Computed values

TM run on intermetallic Sr2Au3Ag in Fmmm (remark: doubtful: it includes the strain energy of another functional's geometry) finished: formation energy = -0.5 eV/atom